Simulation summary

transition state for diffusion of H into the Mo/Si-terminated tetragonal MoSi2(110) surface, the most weakly bound atom of an adsorbed layer of 9.3 H atoms/nm² (5 per cell), with the others left on the surface, between its most stable site up to 2.15 Å deep and that 2.15 to 4.3 Å deep / rev-vdW-DF2 / vertical offset of H above the highest atoms of the clean substrate -2.25 Å / d<sub>min</sub>(H–Si) 1.62 Å / d<sub>min</sub>(H–Mo) 1.71 Å / shortest distance from this hydrogen atom to another hydrogen atom of the layer 3.71 Å / net Bader charge of H -0.71 e
barrier-top configuration for H diffusion into stepped Ir(211), the most weakly bound atom of an adsorbed layer of 15.1 H atoms/nm² (11 per cell), with the others left on the surface, between its most stable site up to 2.15 Å deep and that 2.15 to 4.3 Å deep / rev-vdW-DF2 / vertical offset of H above the highest atoms of the clean substrate -2.75 Å / d<sub>min</sub>(H–Ir) 1.71 Å / shortest distance from this hydrogen atom to another hydrogen atom of the layer 3.85 Å / net Bader charge of H -0.11 e
Ni-terminated δ-Ni<sub>2</sub>Si(100) slab with H in a subsurface interstitial position, axes b < a < c, the most weakly bound atom of an adsorbed layer of 9.6 H atoms/nm² (5 per cell), with the others left on the surface, most stable site 2.15 to 4.3 Å deep / rev-vdW-DF2 / vertical offset of H above the highest atoms of the clean substrate -3.96 Å / d<sub>min</sub>(H–Ni) 1.65 Å / d<sub>min</sub>(H–Si) 1.94 Å / shortest distance from this hydrogen atom to another hydrogen atom of the layer 4.81 Å / net Bader charge of H -0.19 e
activated complex for hydrogen diffusion into the (110) face of RuAl terminated by aluminum and ruthenium, 1.3 H atoms/nm², between its most stable site on the surface and that up to 2.15 Å deep / rev-vdW-DF2 / vertical offset of H above the highest atoms of the clean substrate -0.19 Å / d<sub>min</sub>(H–Ru) 1.80 Å / d<sub>min</sub>(H–Al) 1.81 Å / net Bader charge of H -0.60 e
H in place of one Si atom 2.1 Å below the Ru/Si-terminated CsCl-type RuSi(110) surface, H sits at the side of the vacancy, whose formation is included / rev-vdW-DF2 / vertical offset of H above the highest atoms of the clean substrate -1.25 Å / deviation of the hydrogen atom from the regular lattice position 0.86 Å / d<sub>min</sub>(H–Ru) 1.76 Å / net Bader charge of H -0.09 e / maximum host-atom displacement 0.11 Å
activated complex for hydrogen diffusion into the (0001) face of Ti<sub>5</sub>Si<sub>3</sub> terminated by silicon and titanium, 2.1 H atoms/nm², between its most stable site up to 2.15 Å deep and that 2.15 to 4.3 Å deep / rev-vdW-DF2 / vertical offset of H above the highest atoms of the clean substrate -2.55 Å / d<sub>min</sub>(H–Ti) 1.83 Å / net Bader charge of H -0.72 e
H_Si defect 1.4 Å beneath the Si-terminated MnP-type RhSi(011) surface, axes b < a < c, H sits at the side of the vacancy, whose formation is included / rev-vdW-DF2 / vertical offset of H above the highest atoms of the clean substrate -0.10 Å / deviation of the hydrogen atom from the regular lattice position 1.63 Å / d<sub>min</sub>(H–Rh) 1.76 Å / net Bader charge of H -0.15 e / maximum host-atom displacement 0.43 Å